DFT results

WTi₂Ge₂Si₄ in No. 12, at the lattice parameters of WMo₂Ge₂Si₄ | r2SCAN meta-GGA | calculated E_gap 0.00 eV
Ta₆Te in No. 15 | HISS | calculated E_gap 0.00 eV
AlGa₄NP₄ in No. 160 | PET-OMAD-S (machine-learned potential) | lowest ω_opt(Γ) (< 0 if imaginary) 56.09 cm⁻¹
Sc2Mn4SiGeC2 in Amm2, +6.75% shear strain between [100] and [001] | v2-sregTM | total magnetic moment per atom 0.58 μ_B/atom
CoNi in No. 51, under 10 GPa pressure | DFT (PBEsol) | cell parameter a 3.925 Å | lattice constant b 2.404 Å | cell parameter along the c axis 4.231 Å | mass density 9.782 g cm⁻³ | average distance from each atom to its closest neighbor 2.392 Å | shortest Co–X distance (X in the first shell) 2.389 Å
Rb₂K₂CdBi₂ in No. 166, -1% (101̄0) biaxial strain | DFT (PBEsol) | calculated minimum vertical band gap 0.507 eV
Hg₃SSe₂ in No. 156 | CAM-B3LYP | calculated E_gap 2.24 eV
ordered HfS₁.₅Se₀.₅, 2D form | HSEsol | calculated E_gap 1.63 eV
Cd₃Zn₂Se₄Te in No. 44 | DFT-LDA | formation energy from the elements -0.52 eV atom⁻¹
Zr3Co3Zn2Hg in Amm2, -4.5% biaxial strain in the (001) plane, other dimensions held | HISS | calculated E_gap 0.00 eV
W₃B₄ in No. 71 | r2SCAN-L (remark: doubtful: it includes the strain energy of another functional's geometry) | formation energy from the elements -0.19 eV atom⁻¹
BaSrPdAg3Ga4 in I212121, +4.5% uniaxial strain along [001] | r2SCAN+D3(BJ)-ATM | DOS near EF (about ±0.4 eV) 0.502 states/eV per atom